Simulation summary

At the DFT (PBEsol) level, ZrGeSiO6 (P2) (remark: doubtful) shows a hole mass (harmonic mean over directions) of 2.551 m_e.
According to DFT (PBE), lanthanum lutetium oxide (LaLuO3) (C2/m, no. 12) (under uniaxial strain of -0.75% in the [010] direction) (remark: doubtful) has a hole mass (harmonic mean over directions) of 2.181 m_e.
At the DFT (r2SCAN) level, ordered InP0.75As0.25 (Amm2, no. 38) shows a hole mass (harmonic mean over directions) of 0.146 m_e.
At the DFT (PBEsol) level, Na2MgSe2 (Ibam) (-1.2% uniaxial strain along [001]) (remark: doubtful) shows a hole mass (harmonic mean over directions) of 1.088 m_e.
According to LAK, ordered ZnS0.5Se0.5 (P3m1, no. 156) (under biaxial strain of +2.25% in the (0001) plane) has a hole mass (harmonic mean over directions) of 0.427 m_e, an energy relative to the unstrained cell of 10.03 meV/atom and a mean in-plane stress, positive in tension of 3.064 GPa.
According to DFT (r2SCAN), KScHf2O6 (Amm2) (at 2.5 GPa) has a hole mass (harmonic mean over directions) of 1.742 m_e.
According to DFT-LDA, ordered GaSe0.25S0.75 (P3m1, no. 156) (under biaxial strain of +1.5% in the (0001) plane) has a hole mass (harmonic mean over directions) of 0.257 m_e.
At the rev-vdW-DF2 level, Ta2O5 (Cmmm) (+0.5% biaxial strain in the (001) plane) shows a hole mass (harmonic mean over directions) of 2.055 m_e, an energy relative to the unstrained cell of 1.231 meV/atom and a mean in-plane stress, positive in tension of 2.814 GPa.
According to DFT (PBE), Li2TiWO6 (Pmm2) (remark: doubtful) has a hole mass (harmonic mean over directions) of 1.633 m_e.
At the DFT (PBEsol) level, MgTiO3 (Pm-3m) (remark: doubtful) shows a hole mass (harmonic mean over directions) of 1.397 m_e.
According to DFT (PBEsol), Ga2AlN3 (P3m1, no. 156) (under biaxial strain of +3% in the (0001) plane) has a hole mass (harmonic mean over directions) of 0.453 m_e, an energy relative to the unstrained cell of 26.45 meV/atom and a mean in-plane stress, positive in tension of 12.27 GPa.
At the DFT (PBEsol) level, InGaAl2N4 (P3m1) (-1% uniaxial strain along [1-100]) shows a hole mass (harmonic mean over directions) of 0.660 m_e, an energy relative to the unstrained cell of 0.965 meV/atom and a uniaxial stress, positive in tension of -2.498 GPa.